Calculated properties

At the r2SCAN level, SiGe<sub>2</sub>N<sub>4</sub> (P2<sub>1</sub>/m, No. 11) shows an ω<sub>max</sub>(Γ) of the simulation cell of 991.5 cm^-1.